Computed values

Mo(PF3)6 adsorbed on Mo(110) precovered with 4.6 N per nm², 1.75 nm² cell
functional: optB88-vdW//rev-vdW-DF2
remark: the same calculation in rev-vdW-DF2 missed its lab check on clean surfaces; the search may have missed a lower arrangement of the layer
adsorption energy (negative if bound): -0.80 eV
change in adsorption energy from the clean surface (positive if weaker): -0.15 eV

the gas-phase dissociative electron attachment e⁻ + ReH2 → ReH⁻ + H
functional: ωB97M-V//ωB97X-D3(BJ)
remark: not checked against measurements; a ground state's spin is unsure
thermochemical threshold energy at 0 K: 1.74 eV

L12 MgAg3, (111) single crystal, transport along [10-1], fully diffuse surface scattering (p = 0)
functional: r2SCAN + a Boltzmann size-effect model
remark: not checked against measurements; its bulk resistivity comes from a calculation that missed its lab check
square-wire resistivity at 295 K (5 nm wide): 17.2 μΩ cm
square-wire resistivity at 295 K (10 nm wide): 10.4 μΩ cm
square-wire resistivity at 295 K (20 nm wide): 6.79 μΩ cm

Sc-substituted wurtzite GaN (29.2% cation-site substitution), σ = 0, single SQS configuration, Ga34Sc14N48
functional: r2SCAN+rVV10
lattice constant a: 3.282 Å
lattice constant c: 5.195 Å

monoclinic HfO2 in P21/c, La on Hf's site next to a vacancy of O, charge 0, spin 1/2, on the O site with 3 Hf at a mean 2.08 Å, about C1 symmetry, nucleus: Hf with 6 O at 2.06 to 2.17 Å, with the most spin
functional: PBEsol on HSE06 geometries
remark: hardly checked against measurements for such a metal; the orbital term is left out, and may be large; the isotropic part lacks core polarization
isotropic ¹⁷⁷Hf hyperfine coupling a: 168 MHz
axial ¹⁷⁷Hf hyperfine coupling b (A∥ = a + 2b): 12.5 MHz

splitting of chemisorbed AlHF into adsorbed AlF and a hydrogen adatom on Al-terminated Al3Ti(110)
functional: harmonic transition-state theory on r2SCAN+rVV10//rev-vdW-DF2
remark: the same calculation in rev-vdW-DF2 missed its lab check on barriers
log10 of the forward rate constant in s⁻¹ (200 °C): 8.9
log10 of the forward rate constant in s⁻¹ (300 °C): 9.8
log10 of the forward rate constant in s⁻¹ (400 °C): 10.4
log10 of the backward rate constant in s⁻¹ (300 °C, per site at unit coverages): 10.6

monoclinic P21/c Hf0.5Zr0.5O2 co-doped with La (6.25%) and P (6.25%) on the cation sublattice, σ = 0, single SQS configuration, Hf14Zr14La2P2O64
functional: r2SCAN meta-GGA
remark: not checked against measurements
mean optical permittivity: 4.52

gaseous CClBr3⁻, doublet, anion of: tribromochloromethane
functional: ωB97X-D3(BJ)
zero-point energy: 0.175 eV
lowest harmonic wavenumber: 54 cm-1
highest harmonic wavenumber: 790 cm-1

peroxide-type STH defect (q = +2) in a-In2O3, localized within a few Å of an O site at the valence band maximum, originally coordinated by three In at 2.05, 2.07 and 2.08 Å
functional: r2SCAN meta-GGA
remark: a learned potential made the glass; not checked against measurements, and a related check on crystals missed; a single hole may be bound too weakly; one site in one model; includes a lasting rearrangement of the glass
effective correlation energy U: -0.03 eV

Gd-substituted wurtzite AlN (8.33% cation-site substitution), (0001) film, +2% biaxial strain, one Al44Gd4N48 SQS
functional: r2SCAN+rVV10
remark: not checked against measurements
longitudinal sound speed along c at open circuit: 9.31 km/s

reaction Al(dmap)Cl* → Al(dmap)* + Cl* on Al-terminated θ-CuAl2(001), dmap: 1-dimethylamino-2-propoxide
functional: RPBE//rev-vdW-DF2
remark: this method puts whole depositions too far uphill
reaction energy (each species adsorbed separately): 0.33 eV

polar orthorhombic (Pca21) Hf0.5Zr0.5O2 with Gd on 6.25% of the cation sites and compensating vacancies on 1.56% of the O sites, clamped to the polar phase's (001) plane at +3% biaxial strain, in its own lowest orientation, one quasi-random Hf15Zr15Gd2O63 cell
functional: DFT-LDA
remark: not checked against measurements
energy relative to the polar Pca21 film: -23.1 meV per formula unit

amorphous indium gallium oxide (In:Ga = 3:1 in atomic ratio) with interstitial oxygen, at a site where it relaxes in charge state 0 to a peroxide ion, with O–In bonds of 2.09 and 2.23 Å on one O and 2.20 and 2.22 Å on the other
functional: HSE06 hybrid DFT
remark: a learned potential made the glass; not checked against measurements, and a related check on crystals missed; the RPA puts such levels lower in energy; one site in one model
transition level below conduction band (0/-2): 0.49 eV

wurtzite GaN alloyed with Ca and Nb at 33.3% and 16.7% of the cation sites, respectively, σ = 0, single SQS configuration, Ga24Ca16Nb8N48
functional: HSE06 hybrid DFT
remark: not checked against measurements
static permittivity perpendicular to c (at fixed strain): 12.97
static permittivity along c (at fixed strain): 16.03

the aqueous cleavage of the B-O bond of BF2-OSi(OH)3 (a cluster model of borosilicate glass) by HF with H3O⁺, 3 further explicit waters, etchant at 1 mol/L, its parts already together, associative path
functional: ωB97M-V/C-PCM//B3LYP-D4
remark: this method missed its lab check
Gibbs energy of the reactant complex relative to the separated reactants (25 °C): 31.5 kJ/mol
Gibbs energy of the first transition state relative to the separated reactants (B-F forms and H transfer, 25 °C): 28.6 kJ/mol
Gibbs energy of the first intermediate relative to the separated reactants (adduct, 25 °C): -6.1 kJ/mol
Gibbs energy of the second transition state relative to the separated reactants (H transfer, 25 °C): -1.9 kJ/mol
Gibbs energy of the second intermediate relative to the separated reactants (adduct, 25 °C): -6.9 kJ/mol
Gibbs energy of the product complex relative to the separated reactants (25 °C): -11.2 kJ/mol

amorphous phase of InGaZnO4 (270 K/ps quench), H atom (neighbours Zn at 1.78 Å (which has 3 O), Zn at 1.85 Å (5 O), In at 2.28 Å (5 O); nearest O at 2.83 and 2.92 Å) at an O vacancy holding one H (charge +1; as H on metal; the missing O was bonded to 2 In and 2 Zn; nearest metals Zn at 2.0 Å, Zn at 2.0 Å, In at 2.1 Å, Zn at 3.2 Å and Ga at 3.3 Å)
functional: HSE06 on r2SCAN geometries
remark: such values missed their lab check, which had only other elements; a learned potential made the glass; includes a lasting rearrangement of the glass
quadrupole coupling C_Q of ²H: 0.040 MHz
field-gradient asymmetry η: 0.64

Mo(HF)NF2* on the Mo/N-terminated β-Mo2N(001) surface
functional: r2SCAN+rVV10//rev-vdW-DF2
remark: the same calculation in rev-vdW-DF2 missed its lab check
formation energy (against Mo(s), HF(g), NH3(g) and H2(g)): -3.26 eV

ZnO in P63mc, F on O's site at the prismatic stacking fault on (11-20), with a shift of 1/2[1-101], charge +1
functional: PBEsol on r2SCAN geometries
remark: not checked against measurements
segregation energy (on the site nearest the fault plane, negative if bound): -0.311 eV

bare W(100), one impact of a neutral 15 eV He atom, incident along the normal, on a line that passes 1.86 Å from W at the top and 1.99 Å from W at the top, slab at 0 K
functional: r2SCAN molecular dynamics
remark: not checked against measurements; one trajectory, not a mean
number of the slab's bonds left broken: 0.00

(benzene)(1,3-cyclohexadiene)ruthenium adsorbed on Ru(0001), with a full layer of H in fcc hollows, non-dissociative adsorption, θ = 0.99 nm⁻²
functional: r2SCAN+rVV10
net Bader charge on the adsorbate: 0.15 e
work function change on adsorption: -0.58 eV

amorphous Si3N4 slab terminated by NH2 (4.3 nm⁻²) and NH (4.3 nm⁻²), N atom (bonded to 2 C and Hf, and to Si of the surface) of intact adsorbed Hf(NMe2)4, adsorbed at an areal density of 0.86/nm²
functional: HSE06 ΔSCF on r2SCAN+rVV10 geometries
remark: not checked against measurements; one small patch, and a learned potential made the glass; the surface is metastable, as it has a lower form; a bond of the surface opens
core-level N 1s binding-energy shift (relative to N bonded to 2 C and Hf in gaseous Hf(NMe2)4): 0.67 eV

HfSiO4 in I41/amd, Y_Hf defect
functional: r2SCAN meta-GGA
Bader charge of the Y atom (defect charge -1): 2.30 e

gas-phase EI fragmentation pathway TiCl3(OCH2CF3) + e⁻ → [TiCl3]⁺ + OCH2CF3 + 2e⁻
functional: PBE0-D3(BJ)//ωB97X-D3(BJ)
remark: not checked against measurements
thermochemical threshold energy at 0 K: 12.82 eV

bare Cu(111) surface, N,N-dimethylaniline adsorbed, supercell area of 0.88 nm²
functional: r2SCAN+rVV10
molecular adsorption energy (negative if bound): -1.32 eV